First-principles data

Q: What does r²SCAN+rVV10 + spin-orbit coupling give for Zr-doped 2H-MoS2 monolayer (free-standing) with Zr replacing Mo and a neighbouring adsorbed H atom (remark: the same atoms are lower as another defect; such values missed their lab check)?
A: The transition level above valence band (+1/0) is -0.23 eV, the transition level below conduction band (+1/0) is 1.96 eV, the transition level relative to the vacuum level (+1/0) is -6.35 eV, the transition level above valence band (0/-1) is 0.67 eV, the transition level below conduction band (0/-1) is 1.06 eV and the transition level relative to the vacuum level (0/-1) is -5.45 eV.

Task: estimate the DFT (r2SCAN) result for Zn at the fcc Cu Σ17(410)[001] symmetric tilt grain boundary (Cu-site substitution at the site of greatest compression, GB area per solute 0.79 nm²) (remark: this method missed its lab check).
Answer: segregation energy from a substitutional site in bulk Cu (negative if bound) 0.03 eV

Q: What does r²SCAN ΔSCF on r²SCAN+rVV10 geometries give for a surface Mo atom (bonded to 10 Mo, and to 2 C of the adsorbate; level with the adsorbate-free surface's top heavy atom; one of 2 alike) beside intact adsorbed pyrrole on clean Mo(110) (θ = 0.89 nm⁻²) (remark: its lab check passed, but had no case like this)?
A: The core-level Mo 3d5/2 binding energy (from the Fermi level, calibrated to one measured line) is 227.55 eV, the core-level Mo 3d5/2 binding-energy shift (relative to the substrate's own line) is -0.35 eV, the initial-state part of the Mo 3d5/2 shift (relative to the substrate's own line) is -0.30 eV and the final-state (screening) part of the Mo 3d5/2 shift (relative to the substrate's own line) is -0.05 eV.

Q: What does rev-vdW-DF2 give for Ag on Pd's site beside a vacancy of Se in free-standing monolayer PdSe2 (pentagonal) (remark: not checked against measurements)?
A: The formation energy when neutral (from fcc Ag, fcc Pd and solid Se) is 2.49 eV.

Q: What does BEEF-vdW on rev-vdW-DF2 geometries give for an ordered monolayer of the thiol C12H26S (R-SH → RS* + H*, R = dodecyl, H* on a surface anion) on bare rutile TiO2(110) (molecules packed at 5.23 per nm², 2 to a cell) (remark: this kind of calculation missed its lab check; sensitive to the slab's thickness; such changes were mostly too negative; not every molecule is bonded to the surface; protons moved, so the layer isn't quite the equation's product)?
A: The change in work function on coating (the step in the vacuum level, with no band bending) is -0.82 eV.

Task: estimate the PBE0-D3(BJ)//ωB97X-D3(BJ) result for the gas-phase dissociative ionization e⁻ + AsHBr2 → AsHBr⁺ + Br + 2 e⁻ (remark: not checked against measurements).
Answer: thermochemical threshold energy at 0 K 11.43 eV

Task: estimate the r²SCAN on r²SCAN+rVV10 geometries result for one CO molecule in amorphous SiOCN with 11% H (modelled as Si40O40N18C10H14) (at one cell's lowest site, centred 3.09 Å from the nearest atom of the undisturbed glass, closest contact C to H 2.60 Å) (remark: not checked against measurements; the glass is a bond-switching model; for the intact gas, which may also react with the glass).
Answer: solution energy (from the free gas, negative if bound) -0.06 eV

Q: What does HSE06-D3(BJ)//r²SCAN+rVV10 with a ωB97M-V cluster correction give for the reaction SiH2I2(g) → SiH2I* + I* (dissociative adsorption) at the two atoms of one dimer (bare Si and bare Si) on 2×1-reconstructed Si(001), otherwise H-terminated (cell cross-section 2.36 nm² parallel to the surface) (remark: not checked against measurements)?
A: The adsorption energy before reaction (negative if bound) is -0.81 eV and the reaction energy (from the separated reactants to the product) is -2.94 eV.

Task: estimate the r²SCAN+rVV10 result for a substrate-free Hf0.5Zr0.5O2 film 8 cation layers thick, cut parallel to the (011) plane of the monoclinic P21/c crystal (38 Å² in-plane cell with alternate Hf and Zr layers, 1 O replaced by 1 × 2 F at each of the two surfaces) (remark: not checked against measurements).
Answer: mean bond length of F bound to 1 cation (at the face with the higher vacuum level) 1.91 Å, mean Bader charge of F bound to 1 cation (at the face with the higher vacuum level) -0.69 e, mean bond length of F bound to 2 cations (at the face with the higher vacuum level) 2.15 Å, mean Bader charge of F bound to 2 cations (at the face with the higher vacuum level) -0.76 e, mean bond length of O bound to 3 cations (at the face with the higher vacuum level) 2.11 Å and mean Bader charge of O bound to 3 cations (at the face with the higher vacuum level) -1.31 e

Task: estimate the r²SCAN+rVV10 result for HCl-adsorbed GaN(10-10) (surface density 2.0 HCl nm⁻², no preadsorbed species) (simulation cell with a 0.99 nm² cross-section parallel to the surface) (remark: from a provisional projection).
Answer: mean ICOHP of the intact back bonds to Ga before the modification (surface N bonded to 1 H of the added atoms) -7.05 eV and mean ICOHP of the intact back bonds to Ga after the modification (surface N bonded to 1 H of the added atoms) -5.63 eV

Q: What does DFT (r2SCAN) give for the N dopant at the O site of amorphous In-Zn-O with cation ratio In:Zn = 2:1 (average over sites) (remark: a learned potential made the glass; not checked against measurements, and a related check on crystals missed; the sites that gave a value needn't be typical)?
A: The reaction energy of filling the O vacancy (negative if favourable) (from ½N2, charge 0 when empty and -1 when filled, Fermi level at the conduction band minimum) is 1.30 eV.

Q: What does DFT (r2SCAN) give for Rh_In in bixbyite In2O3 [Ia-3, cubic] (Wyckoff 8a site, 6-fold coordinated by O, mean neighbour distance 2.18 Å)?
A: The distance from the Rh atom to its nearest neighbour, O (charge +3) is 1.97 Å, the displacement of the Rh atom from the lattice site (charge +3) is 0.00 Å, the distance from the Rh atom to its nearest neighbour, O (charge +2) is 1.99 Å, the displacement of the Rh atom from the lattice site (charge +2) is 0.00 Å, the distance from the Rh atom to its nearest neighbour, O (charge +1) is 2.00 Å and the displacement of the Rh atom from the lattice site (charge +1) is 0.00 Å.

Q: What does PBEsol on r²SCAN+rVV10 geometries give for a polar orthorhombic Hf0.5Zr0.5O2(001) thin film (space group Pca2_1) with silicon-terminated CoSi2(001) top and bottom electrodes shorted together (8 cation layers thick, ordered alloy, fluorite-type CoSi2 strained to match the film, abrupt interfaces, single domain, polarization referenced to cubic fluorite) (remark: the same calculation in HSE06 missed its lab check; the electrode is strained by up to 5.1%)?
A: The electron barrier (interface that the polarization points away from) is 1.32 eV, the electron barrier (interface that the polarization points toward) is 1.24 eV, the hole barrier (interface that the polarization points away from) is 2.69 eV and the hole barrier (interface that the polarization points toward) is 2.77 eV.

Task: estimate the HISS result for an O vacancy decorated with H and F near the interface of amorphous Al2O3 on amorphous InGaZnO4 (0.7 Å into the a-InGaZnO4 from interface 2) (remark: one site in one model; a lower structure may be missing; an unsure charge correction; not checked against measurements).
Answer: binding energy (positive if bound) relative to a free H atom and a free F atom (charge +2 before and after) 9.12 eV, binding energy (positive if bound) relative to a free H atom and a free F atom (Fermi level at the VBM of amorphous InGaZnO4) 9.12 eV, binding energy (positive if bound) relative to a free H atom and a free F atom (Fermi level at mid-gap of amorphous InGaZnO4) 9.12 eV and binding energy (positive if bound) relative to a free H atom and a free F atom (Fermi level at the CBM of amorphous InGaZnO4) 9.12 eV

Task: estimate the ωB97M-V//ωB97X-D3(BJ) result for the CoI⁺ + O + 2e⁻ channel in electron ionization of gaseous CoOI (remark: not checked against measurements; unsure, as CCSD(T) disagrees).
Answer: thermochemical threshold energy at 0 K 12.15 eV

Task: estimate the transition-state theory on rev-vdW-DF2//r²SCAN+rVV10 result for the reaction O-H* + Hf(OtBu)4 → O-Hf(OtBu)3* + tBuOH (Hf(OtBu)4 = tetrakis(tert-butoxo)hafnium) at a full inhibitor layer of butylphosphonic acid (bound by BuPO3H2 + OH* → PC4H10O3* + H2O; 3.3 per nm²), less one molecule per cell, on amorphous HfO2 with 6.7 OH per nm² (1.19 nm² cell, gas at 10 Pa) (remark: not checked against measurements; a surface atom is drawn up, over an unknown barrier; an unconfirmed saddle; one patch of a glass that a learned potential made; with estimated vibrations).
Answer: log10 of the reverse rate constant in s⁻¹ (250 °C) 11.9 and log10 of the reaction probability per collision (250 °C) -9.0